Relaxed structures from a DFT study of a Ge vacancy near the interface of SiO2 on Si0.5Ge0.5(001) strained to Si

They can include metastable forms and reference structures, such as a clean host or a free molecule. Learned potentials proposed many of the starting structures, and made any amorphous part.

A periodic cell (Ge87H12O138Si178), relaxed in HSE06:
415
Lattice="10.8886 10.8886 0 -10.8886 10.8886 0 0.5626 0.159 30.5215" pbc="T T T"
O 2.861 8.156 0.15
O -8.026 8.158 0.151
O -2.519 2.668 0.276
O -2.514 13.552 0.273
Si 1.699 7.074 0.602
Si -6.954 9.316 0.639
Si 3.936 9.313 0.637
Si -6.479 15.038 0.633
Si 4.399 15.048 0.63
Si 1.699 17.965 0.599
Si -1.74 9.1 0.746
Si -9.566 12.108 0.711
Si 1.319 12.106 0.708
Si -3.38 7.337 0.781
Si -3.6 12.418 0.776
Si 7.281 12.425 0.778
Si -3.38 18.227 0.78
Si -1.746 19.996 0.752
Si -1.445 3.776 0.858
Si -1.444 14.664 0.855
Si 2.817 5.395 1.882
Ge 5.622 8.216 1.949
Si 2.816 16.294 1.886
Si -2.58 5.486 2.023
Ge -5.266 8.218 1.951
Ge 0.134 8.217 1.974
Si -8.086 10.859 2.022
Si 2.803 10.86 2.018
Ge 5.702 13.672 2.047
Si -2.577 16.375 2.018
Ge 0.132 19.11 1.969
Si -2.595 10.812 2.127
Si 8.284 10.817 2.129
Ge -5.176 13.666 2.052
Ge 0.112 2.618 2.177
Ge 0.119 13.513 2.174
Ge -6.68 6.767 3.328
Ge 4.21 6.763 3.323
Si 1.542 4.07 3.39
Ge -1.178 6.785 3.446
Si -9.403 9.533 3.439
Si 1.488 9.536 3.439
Ge -6.68 12.268 3.369
Ge 4.207 12.271 3.37
Si 1.543 14.966 3.391
Ge -1.176 17.675 3.44
Si -3.886 4.143 3.476
Si -4.005 9.545 3.483
Si 6.881 9.544 3.484
Si -3.877 15.032 3.475
Ge -1.258 12.154 3.567
Ge 9.624 12.15 3.571
Si -8.02 8.167 4.764
Si -2.59 8.186 4.808
Si 2.873 8.166 4.759
Si -8.007 13.645 4.803
Si 2.88 13.651 4.803
Ge -5.328 16.314 4.838
Ge 0.178 16.274 4.849
Ge 5.552 16.313 4.844
Si -2.587 19.074 4.804
Si -2.58 2.754 4.863
Ge 0.179 5.381 4.85
Ge 0.149 10.801 4.936
Ge -5.355 10.889 4.87
Ge 5.533 10.89 4.869
Si -2.572 13.645 4.862
Ge 0.145 21.683 4.935
Ge -3.919 6.808 6.235
Ge 1.57 6.795 6.223
Si -6.736 9.509 6.221
Si 4.156 9.508 6.22
Ge -9.341 12.252 6.234
Ge 1.55 12.262 6.237
Si -6.697 14.969 6.238
Ge -3.912 17.699 6.232
Ge 1.564 17.686 6.23
Si -1.228 4.059 6.252
Si -1.283 9.485 6.276
Ge -3.928 12.27 6.253
Ge 6.959 12.265 6.26
Si -1.225 14.954 6.254
Si 4.182 14.972 6.252
Si -1.281 20.365 6.279
Si -2.584 5.392 7.626
Ge -5.326 8.202 7.636
Ge 0.142 8.158 7.635
Ge 5.573 8.204 7.634
Si -8.045 10.842 7.643
Si 2.849 10.848 7.636
Si -2.58 16.287 7.631
Ge 0.148 2.728 7.663
Si 2.876 5.412 7.656
Si 8.29 10.849 7.659
Si -2.601 10.859 7.657
Ge 0.152 13.628 7.667
Ge 5.572 13.648 7.66
Ge -5.309 13.654 7.656
Si 2.858 16.303 7.673
Ge 0.137 19.041 7.651
Si 1.546 4.061 9.046
Ge -1.241 6.759 9.031
Si -3.948 9.533 9.05
Si 1.509 9.52 9.03
Ge -6.707 12.243 9.023
Ge 4.186 12.233 9.038
Si 1.505 20.401 9.048
Ge 4.209 6.804 9.069
Si 6.95 9.526 9.061
Ge -1.262 12.245 9.071
Ge 9.631 12.228 9.075
Si -3.905 14.973 9.056
Si 1.527 14.959 9.078
Si 6.978 14.968 9.055
Ge -1.245 17.645 9.056
Ge 4.185 17.707 9.079
Ge 0.153 5.375 10.443
Si -2.597 8.158 10.393
Si 2.849 8.215 10.442
Si 8.288 8.151 10.423
Ge 0.138 10.839 10.459
Ge -5.337 10.879 10.452
Ge 5.562 10.867 10.468
Si -8.004 13.629 10.452
Si -2.595 13.641 10.485
Si 2.878 13.62 10.457
Si 8.283 13.622 10.475
Ge -5.275 16.299 10.476
Ge 0.123 16.259 10.496
Ge 5.594 16.3 10.461
Si 2.83 19.101 10.486
Ge 0.136 21.716 10.483
Si -1.241 4.059 11.85
Ge 1.56 6.769 11.824
Si -1.297 9.485 11.796
Si 9.593 9.472 11.828
Si 4.218 4.069 11.862
Ge -3.911 6.821 11.86
Si 4.174 9.54 11.866
Si -6.742 9.596 11.875
Ge -9.319 12.228 11.854
Ge 1.551 12.228 11.857
Ge -3.973 12.273 11.875
Ge 6.921 12.261 11.905
Si -1.276 14.953 11.929
Si 4.217 14.954 11.861
Ge -3.896 17.691 11.903
Ge 1.522 17.663 11.883
Ge 0.155 2.71 13.226
Si -2.588 5.385 13.241
Si 2.963 5.47 13.247
Ge 0.086 8.12 13.168
Ge -5.325 8.259 13.205
Si -2.66 10.79 13.177
Si 8.229 10.772 13.216
Ge 5.529 8.178 13.253
Si 2.879 10.875 13.311
Ge 0.165 13.598 13.265
Si 2.915 16.288 13.262
Ge 0.048 19.009 13.252
Si -8.02 10.918 13.374
Ge -5.324 13.664 13.357
Ge 5.543 13.664 13.372
Si -2.61 16.286 13.364
Si 1.584 4.101 14.53
Si 1.5 9.404 14.536
Ge -1.253 12.085 14.514
Ge 9.627 12.126 14.52
Si 1.587 14.946 14.642
Ge 4.258 17.741 14.626
Si 1.458 20.349 14.579
Ge -1.321 6.818 14.655
Si 6.896 9.482 14.678
Si -4.003 9.569 14.676
Si 7.006 15.018 14.727
Ge 4.474 6.608 14.77
Ge 4.157 12.268 14.832
Si -3.935 14.978 14.814
Ge -1.285 17.663 14.794
Ge -6.705 12.341 14.871
Ge 0.122 5.317 15.93
Si 2.96 8.127 15.878
Si 0.099 10.67 15.855
Si 8.352 13.522 15.95
Si 0.038 21.598 15.907
Si -2.661 8.223 16.05
Si -2.504 13.488 15.95
Si 2.807 19.063 15.979
Si 3.051 3.197 16.141
Ge -5.075 5.7 16.105
Si 8.118 8.105 16.147
Ge 0.248 16.266 16.073
Ge 5.6 10.847 16.17
Ge -5.257 10.928 16.234
Si 3.005 13.873 16.219
O 4.034 4.449 16.489
O 1.091 11.735 16.596
Si -5.269 15.903 16.584
O -9.819 11.725 16.686
Si 1.453 6.849 17.051
Si -0.828 3.587 17.219
Si -0.805 14.481 17.201
Si -1.42 9.684 17.32
Si 4.228 15.481 17.349
Si -6.891 9.597 17.373
Si 3.984 9.559 17.39
Si 9.36 9.681 17.353
Si 7.291 12.027 17.403
Si 1.834 17.462 17.383
Si -3.485 12.025 17.488
O 2.336 2.813 17.585
Si 0.879 2.077 17.703
Si 0.799 12.878 17.71
O 2.291 13.53 17.706
Ge 6.766 6.913 17.799
Ge -3.931 7.145 17.762
O -4.875 14.843 17.823
O -2.408 10.857 17.883
O 8.393 10.91 17.886
O 3.072 16.518 17.898
H 3.026 10.492 18.039
H -7.805 10.523 18.093
H -1.252 14.896 18.541
H -1.22 4.063 18.554
O 1.069 7.162 18.58
O 5.024 14.854 18.622
O -0.893 8.881 18.651
O 6.8 12.884 18.7
O 1.123 18.108 18.693
O -0.875 19.865 18.679
Si -5.51 8.538 18.878
Si 5.321 8.461 18.915
O -3.781 12.796 18.905
O 0.323 12.11 19.049
O 0.469 1.42 19.118
Si -4.291 14.311 19.207
O -3.33 4.449 19.415
Si -0.255 7.622 19.429
Si 6.326 14.275 19.371
Si -0.22 18.59 19.439
O -1.278 6.367 19.509
O -1.265 17.351 19.49
Si -2.873 5.998 19.658
O -4.856 9.822 19.687
O 5.939 9.764 19.731
O -3.114 15.314 19.725
Si -2.824 16.924 19.732
O -6.082 7.538 20.052
O 4.662 7.504 20.081
O -5.408 14.236 20.368
Si 0.06 12.133 20.636
Si 0.04 1.308 20.664
O 0.258 8.118 20.87
O 9.326 12.056 20.937
O 5.862 13.979 20.871
O 0.226 19.087 20.91
O -6.144 11.778 21.036
O -1.518 12.074 21.028
Si -5.212 10.469 21.133
O -3.167 6.313 21.232
Si 5.652 10.377 21.208
O -10.168 10.839 21.248
O 0.731 10.771 21.224
O 0.703 13.499 21.172
O 0.537 2.666 21.349
O 4.674 11.659 21.25
O -3.101 17.382 21.282
O 3.146 2.926 21.449
Si -6.212 13.345 21.443
O 3.282 13.841 21.516
Si -6.303 7.754 21.645
Si 4.548 7.673 21.691
Si 4.736 13.207 21.724
Si 0.075 9.417 21.824
O -3.831 10.907 21.828
O 7.057 10.863 21.806
O 1.648 15.87 21.89
Si 0.083 20.373 21.873
O 1.576 4.993 21.96
O -6.009 9.32 21.969
O -1.524 9.646 21.986
O 3.076 18.191 21.993
Si 1.748 3.372 22.13
O 3.03 7.294 22.081
O 4.936 9.203 22.07
O 9.388 9.727 22.117
Si -2.263 11.085 22.083
Si 8.605 11.139 22.076
Si 1.813 14.249 22.061
O 5.533 6.691 22.501
O -5.314 6.838 22.529
Si -3.864 6.155 22.691
Si -3.831 17.086 22.696
Si 2.367 16.99 22.808
Si 2.319 6.09 22.885
O -5.552 13.544 22.909
O -3.969 4.6 23.142
O -3.805 15.513 23.094
O 0.762 9.146 23.245
O 5.238 13.385 23.253
O 0.808 20.087 23.278
O 8.733 11.859 23.509
O 1.593 2.858 23.646
O 3.468 5.246 23.638
O -2.064 11.665 23.568
O 1.539 13.743 23.565
O 3.51 16.176 23.616
O -3.086 6.958 23.86
Si -4.631 14.392 23.925
O 1.358 17.607 23.899
O -3.182 17.916 23.923
O 1.335 6.708 23.998
Si 6.196 14.387 24.093
H 1.96 14.173 24.314
H 2.064 3.282 24.368
Si 0.692 18.975 24.438
Si 0.679 8.105 24.47
O -3.671 13.378 24.729
O -0.841 7.813 24.847
O -0.836 18.653 24.761
O 7.238 13.473 24.917
Si -2.78 12.052 24.952
Si 8.118 12.117 24.971
Si 3.984 5.078 25.145
O -5.532 15.135 25.051
Si -2.273 7.231 25.23
O 5.308 15.194 25.177
Si 3.921 16.006 25.156
Si -2.27 18.148 25.236
O -3.706 10.803 25.445
O 7.221 10.831 25.43
O 1.424 8.728 25.736
O 2.806 4.207 25.849
O 4.181 6.523 25.82
O 2.716 15.122 25.797
O 1.404 19.517 25.762
O 4.076 17.445 25.852
O -2.123 5.826 26.031
O -1.592 12.372 25.997
O 9.363 12.36 25.972
O -2.13 16.741 26.042
O -2.954 8.356 26.181
O 8.015 8.415 26.206
O -5.459 8.835 26.226
O 5.487 8.828 26.211
Si -4.014 9.554 26.435
Si 6.915 9.584 26.429
H -8.039 10.604 26.396
H 2.914 10.639 26.453
O 0.802 2.683 26.671
O 0.778 13.555 26.654
Si 4.604 7.649 26.905
Si -6.333 7.657 26.935
Si -8.729 9.43 26.941
Si 2.2 9.457 26.946
Si -0.7 2.236 27.122
Si 2.075 3.557 27.134
Si -0.722 13.12 27.124
Si 2.042 14.453 27.104
O -1.492 3.612 27.481
Si -1.878 5.19 27.499
O 3.281 8.362 27.509
O -1.487 14.512 27.483
Si -1.881 16.09 27.503
O -7.635 8.385 27.564
O 3.159 13.532 27.812
O -3.975 10.168 27.939
O 6.917 10.207 27.928
O -7.725 13.501 27.854
O -5.563 15.059 27.914
O 5.337 15.059 27.928
O -5.452 6.848 28.037
O 5.455 6.851 28.038
O 1.086 20.816 28.048
O 1.655 4.755 28.117
O 1.132 9.933 28.07
O 1.627 15.643 28.098
O -0.66 6.026 28.196
O -0.672 16.93 28.209
O -3.246 5.368 28.335
O -0.531 12.039 28.325
O 10.358 12.054 28.334
O -5.46 12.361 28.275
O 5.394 12.366 28.29
O -3.249 16.242 28.341
Si -6.277 13.729 28.526
Si 4.591 13.744 28.524
Si -4.831 16.346 28.604
Si 6.06 16.352 28.607
Si -4.71 11.125 29.015
Si 6.167 11.137 29.016
Si 0.611 5.523 29.073
Si 0.147 10.751 29.06
Si 11.027 10.759 29.059
Si 0.604 16.415 29.071
O -0.955 9.733 29.688
O 9.922 9.754 29.699
O 1.435 6.708 29.797
O -5.782 10.233 29.841
O 5.11 10.222 29.835
O 1.442 17.591 29.794
H -3.11 7.25 29.875
H -3.11 18.142 29.873
O -3.617 11.79 29.991
O 7.257 11.806 29.993
O 0.023 4.479 30.142
O -6.445 14.048 30.104
O 4.403 14.074 30.098
O 0.024 15.367 30.14
H 2.496 13.144 30.24
O -5.102 16.273 30.206
O 5.792 16.278 30.21
H 2.507 2.279 30.267
O -9.917 11.235 30.353
O 0.944 11.236 30.373

A periodic cell (Ge87H12O138Si178, charge -1, net moment 1 μB), relaxed in HSE06:
415
Lattice="10.8886 10.8886 0 -10.8886 10.8886 0 0.5626 0.159 30.5215" pbc="T T T"
O 2.861 8.154 0.144
O -8.023 8.154 0.153
O -2.52 2.664 0.274
O -2.511 13.548 0.278
Si 1.698 7.074 0.6
Si -6.953 9.313 0.644
Si 3.94 9.309 0.63
Si -6.478 15.043 0.626
Si 4.399 15.045 0.631
Si 1.701 17.962 0.605
Si -9.57 12.107 0.708
Si 1.32 12.106 0.712
Si -3.381 7.335 0.786
Si -1.741 9.099 0.75
Si -3.6 12.415 0.78
Si 7.28 12.421 0.775
Si -3.38 18.226 0.78
Si -1.745 19.995 0.751
Si -1.451 3.774 0.863
Si -1.442 14.662 0.86
Si 2.817 5.395 1.879
Si 2.818 16.29 1.89
Si -2.583 5.482 2.03
Ge -5.267 8.214 1.959
Ge 0.134 8.215 1.976
Ge 5.621 8.214 1.95
Si -8.091 10.857 2.022
Si 2.806 10.855 2.014
Ge -5.179 13.668 2.049
Ge 5.701 13.668 2.046
Si -2.578 16.373 2.019
Ge 0.132 19.108 1.97
Si -2.595 10.81 2.133
Si 8.282 10.814 2.129
Ge 0.109 2.614 2.179
Ge 0.121 13.511 2.181
Ge -6.68 6.761 3.337
Ge 4.208 6.761 3.325
Si 1.541 4.068 3.39
Ge -1.177 6.781 3.449
Si -9.406 9.531 3.442
Si 1.491 9.533 3.439
Ge -6.683 12.267 3.368
Ge 4.208 12.264 3.368
Si 1.547 14.963 3.4
Ge -1.179 17.674 3.442
Si -3.889 4.136 3.481
Si -4.003 9.541 3.49
Si 6.879 9.542 3.486
Si -3.878 15.03 3.476
Ge -1.255 12.15 3.573
Ge 9.62 12.147 3.575
Si -8.024 8.163 4.768
Si -2.587 8.179 4.814
Si 2.872 8.164 4.764
Si -8.01 13.642 4.804
Si 2.887 13.641 4.808
Ge -5.329 16.312 4.841
Si -2.59 19.072 4.807
Si -2.583 2.75 4.87
Ge 0.18 5.377 4.854
Ge 0.155 10.796 4.941
Ge -5.358 10.888 4.87
Ge 5.532 10.888 4.874
Si -2.573 13.644 4.864
Ge 0.176 16.274 4.851
Ge 5.551 16.302 4.854
Ge 0.14 21.68 4.94
Ge -3.916 6.798 6.239
Ge 1.57 6.793 6.229
Si -6.739 9.506 6.221
Si 4.156 9.507 6.226
Ge -9.346 12.251 6.237
Ge 1.556 12.257 6.244
Si -6.699 14.967 6.241
Ge -3.915 17.699 6.238
Ge 1.559 17.683 6.235
Si -1.228 4.055 6.257
Si -1.276 9.477 6.282
Ge -3.93 12.268 6.254
Ge 6.958 12.259 6.27
Si 4.191 14.95 6.266
Si -1.226 14.953 6.257
Si -1.286 20.362 6.287
Si -2.583 5.386 7.637
Ge -5.329 8.192 7.631
Ge 5.571 8.205 7.643
Si -8.049 10.838 7.643
Si 2.854 10.845 7.649
Si -2.582 16.287 7.634
Ge 0.146 2.726 7.671
Si 2.875 5.409 7.662
Ge 0.146 8.152 7.65
Si 8.286 10.844 7.672
Si -2.599 10.854 7.653
Ge 0.153 13.626 7.668
Ge 5.586 13.634 7.694
Ge -5.311 13.652 7.658
Si 2.849 16.281 7.664
Ge 0.131 19.039 7.661
Ge -1.242 6.75 9.045
Si -3.947 9.524 9.039
Si 1.513 9.519 9.046
Ge -6.714 12.242 9.023
Si 1.543 4.061 9.052
Ge 4.202 6.808 9.075
Si 6.948 9.521 9.079
Ge -1.26 12.241 9.066
Ge 4.194 12.213 9.069
Ge 9.628 12.225 9.084
Si -3.91 14.976 9.057
Si 1.524 14.952 9.089
Si 7.003 14.957 9.086
Ge -1.251 17.642 9.069
Ge 4.182 17.676 9.055
Si 1.501 20.403 9.054
Si 8.283 8.146 10.444
Si -2.603 8.156 10.395
Ge -5.341 10.866 10.434
Ge 0.154 5.369 10.461
Si 2.85 8.214 10.464
Ge 0.131 10.84 10.465
Ge 5.569 10.845 10.515
Si -8.009 13.627 10.457
Si -2.595 13.638 10.474
Si 2.878 13.614 10.47
Si 8.324 13.621 10.525
Ge 0.111 16.249 10.511
Ge -5.279 16.305 10.477
Ge 5.589 16.291 10.458
Si 2.823 19.06 10.452
Ge 0.135 21.725 10.494
Ge 1.543 6.778 11.837
Si -6.736 9.535 11.818
Si -1.309 9.488 11.799
Si 9.599 9.471 11.837
Ge -3.979 12.266 11.849
Si -1.176 4.043 11.922
Si 4.2 4.092 11.857
Ge -3.914 6.802 11.851
Si 4.181 9.506 11.921
Ge -9.324 12.238 11.872
Ge 1.553 12.221 11.864
Ge 6.94 12.257 11.933
Si -1.293 14.942 11.944
Si 4.228 14.941 11.872
Ge -3.905 17.681 11.924
Ge 1.519 17.655 11.889
Si -2.589 5.383 13.234
Ge 0.062 8.133 13.178
Ge -5.326 8.245 13.199
Si -2.681 10.797 13.175
Si 8.264 10.778 13.243
Si 2.944 5.48 13.258
Ge 5.54 8.134 13.331
Si -8.027 10.835 13.292
Si 2.864 10.864 13.327
Ge 0.157 13.586 13.269
Ge -5.337 13.669 13.314
Si 2.916 16.277 13.263
Ge 0.042 18.999 13.263
Ge 0.272 2.745 13.359
Ge 5.556 13.658 13.398
Si -2.642 16.262 13.389
Si 1.487 9.406 14.55
Ge -1.279 12.091 14.521
Ge 9.673 12.135 14.55
Ge -1.362 6.823 14.64
Si 1.586 14.934 14.639
Ge 4.261 17.727 14.625
Si 1.457 20.34 14.586
Si 1.7 4.178 14.714
Si 6.923 9.486 14.699
Si -4.042 9.592 14.674
Ge -6.74 12.284 14.712
Si 7.041 15.006 14.745
Ge 4.37 6.617 14.843
Ge 4.162 12.251 14.841
Si -4.011 14.965 14.833
Ge -1.297 17.651 14.794
Ge 0.101 5.462 15.942
Si 2.837 8.115 15.94
Si 0.072 10.67 15.857
Si -2.539 13.5 15.949
Si 0.116 21.649 15.949
Si -2.685 8.241 16.035
Si 8.419 13.536 15.987
Si 2.807 19.047 15.977
Ge -5.068 5.689 16.102
Ge 0.244 16.257 16.065
Si 8.149 8.115 16.168
Ge 5.618 10.844 16.186
Ge -5.328 10.968 16.222
Si 3.002 13.86 16.218
O 1.074 11.737 16.59
Si -5.425 15.827 16.573
Si 3.121 4.072 16.733
O -9.699 11.78 16.67
Si -0.715 3.631 17.191
Si -0.824 14.481 17.194
Si 1.649 6.615 17.272
Si -1.448 9.69 17.326
Si 4.23 15.47 17.34
Si 3.979 9.544 17.366
Si -6.916 9.595 17.377
Si 9.409 9.703 17.367
Si 7.32 12.035 17.404
Si 1.83 17.446 17.38
Si -3.529 12.034 17.475
O 2.68 5.402 17.632
Si 1.043 2.144 17.69
O 2.525 2.842 17.699
Si 0.781 12.879 17.701
O 2.272 13.532 17.703
Ge 6.743 6.877 17.753
Ge -3.94 7.153 17.755
O -2.463 10.857 17.867
O 8.418 10.913 17.893
O -5.06 14.842 17.902
O 3.073 16.506 17.894
H -7.849 10.485 18.118
H 3.078 10.51 18.054
H -1.13 4.034 18.549
H -1.252 14.904 18.538
O 5.028 14.842 18.613
O 1.081 7.201 18.679
O -0.935 8.902 18.667
O 6.808 12.875 18.707
O 1.116 18.083 18.694
O -0.853 19.874 18.699
Si 5.323 8.445 18.884
Si -5.517 8.545 18.873
O -3.833 12.802 18.891
O 0.301 12.117 19.043
O 0.546 1.455 19.083
Si -4.345 14.309 19.226
O -3.32 4.448 19.389
Si -0.263 7.643 19.433
Si 6.336 14.274 19.359
Si -0.222 18.578 19.441
O -1.291 6.384 19.503
O -1.282 17.353 19.485
Si -2.872 5.999 19.639
O -4.881 9.836 19.69
O 5.951 9.752 19.7
O -3.14 15.308 19.678
Si -2.849 16.921 19.7
O -6.085 7.544 20.052
O 4.685 7.498 20.074
O -5.382 14.224 20.457
Si 0.078 1.314 20.613
Si 0.041 12.147 20.629
O 0.18 8.139 20.907
O 9.36 12.054 20.887
O 5.868 13.995 20.864
O 0.234 19.067 20.915
O -1.539 12.104 21.024
Si -5.231 10.476 21.139
O -6.183 11.772 21.072
O -3.183 6.301 21.218
Si 5.672 10.376 21.169
O -10.146 10.832 21.201
O 0.7 10.788 21.233
O 4.693 11.661 21.221
O 0.698 13.508 21.163
O 0.543 2.662 21.342
O -3.12 17.35 21.266
O 3.144 2.938 21.499
Si -6.224 13.334 21.498
O 3.284 13.833 21.504
Si -6.3 7.752 21.645
Si 4.558 7.682 21.675
Si 4.744 13.205 21.703
Si 0.036 9.442 21.844
O -3.854 10.941 21.825
O 7.08 10.872 21.756
Si 0.101 20.378 21.847
O 1.566 5.011 21.947
O 1.653 15.869 21.882
O 4.958 9.211 22.05
O -6.002 9.314 21.984
O -1.555 9.694 22.04
Si 8.626 11.154 22.031
Si 1.817 14.247 22.049
O 3.077 18.192 21.993
Si 1.729 3.391 22.134
O 3.036 7.315 22.071
O 9.409 9.742 22.099
Si -2.29 11.133 22.089
O 5.528 6.698 22.508
O -5.318 6.83 22.531
Si -3.865 6.15 22.679
Si -3.842 17.072 22.684
Si 2.365 16.991 22.802
Si 2.312 6.112 22.862
O -5.574 13.513 22.974
O -3.968 4.598 23.143
O -3.83 15.501 23.1
O 5.238 13.379 23.238
O 0.74 9.182 23.263
O 0.822 20.101 23.26
O 8.733 11.878 23.468
O 3.45 5.263 23.632
O -2.106 11.746 23.564
O 1.544 13.741 23.554
O 3.502 16.175 23.615
O 1.539 2.903 23.657
O -3.081 6.954 23.848
O 1.353 17.613 23.888
O -3.173 17.898 23.909
O 1.326 6.731 23.975
Si -4.654 14.398 23.958
Si 6.193 14.379 24.081
H 1.967 14.171 24.301
H 2.014 3.33 24.372
Si 0.694 18.988 24.417
Si 0.671 8.119 24.467
O -0.837 18.675 24.741
O -3.698 13.409 24.801
O -0.843 7.815 24.859
Si 8.128 12.116 24.937
O 7.236 13.465 24.907
Si -2.801 12.078 24.97
Si 3.959 5.106 25.14
O -5.553 15.17 25.066
Si -2.279 7.231 25.221
O 5.301 15.179 25.17
Si 3.921 16.001 25.152
Si -2.264 18.148 25.218
O -3.709 10.809 25.447
O 7.242 10.824 25.404
O 1.424 8.722 25.742
O 1.404 19.524 25.747
O 4.152 6.552 25.815
O 2.713 15.124 25.798
O 4.086 17.439 25.848
O 2.785 4.235 25.851
O 9.375 12.362 25.939
O -2.133 5.825 26.027
O -1.599 12.373 26.01
O -2.105 16.747 26.033
O -2.968 8.354 26.17
O 8.011 8.407 26.193
O -5.468 8.841 26.231
O 5.489 8.839 26.202
Si -4.019 9.557 26.432
Si 6.923 9.587 26.411
H -8.034 10.6 26.402
H 2.894 10.655 26.442
O 0.803 2.684 26.673
O 0.776 13.555 26.656
Si -6.334 7.654 26.932
Si 4.599 7.666 26.899
Si -8.732 9.426 26.934
Si 2.194 9.468 26.944
Si -0.703 2.232 27.104
Si 2.075 3.562 27.133
Si -0.725 13.125 27.13
Si 2.041 14.452 27.103
O -1.5 3.605 27.466
Si -1.882 5.185 27.49
O 3.288 8.392 27.515
O -1.485 14.52 27.487
Si -1.875 16.099 27.497
O -7.644 8.373 27.558
O -7.715 13.504 27.837
O 3.159 13.531 27.81
O -3.975 10.167 27.939
O 6.924 10.216 27.909
O -5.552 15.058 27.91
O 5.336 15.058 27.927
O -5.452 6.847 28.036
O 5.449 6.854 28.025
O 1.081 20.811 28.04
O 1.657 4.745 28.135
O 1.125 9.941 28.069
O 1.626 15.64 28.101
O -0.66 6.016 28.186
O -0.669 16.934 28.215
O -3.246 5.364 28.333
O -0.533 12.047 28.335
O 10.345 12.044 28.312
O -5.459 12.36 28.278
O 5.392 12.365 28.289
O -3.249 16.259 28.325
Si -6.272 13.731 28.52
Si 4.59 13.743 28.522
Si -4.83 16.353 28.594
Si 6.06 16.35 28.605
Si 11.022 10.758 29.048
Si -4.708 11.122 29.018
Si 6.172 11.135 29.007
Si 0.606 5.521 29.076
Si 0.143 10.756 29.065
Si 0.605 16.413 29.076
O -0.958 9.736 29.691
O 9.921 9.754 29.697
O 1.429 6.71 29.796
O -5.779 10.229 29.845
O 5.12 10.212 29.826
O 1.447 17.586 29.798
H -3.111 7.247 29.88
H -3.11 18.142 29.873
O -3.614 11.788 29.993
O 7.26 11.803 29.986
O 0.013 4.485 30.148
O -6.447 14.055 30.095
O 4.401 14.074 30.096
O 0.024 15.365 30.143
O 5.788 5.389 30.196
H 2.493 13.143 30.241
O 5.792 16.276 30.208
H 2.513 2.283 30.274
O -9.919 11.247 30.335
O 0.944 11.235 30.377
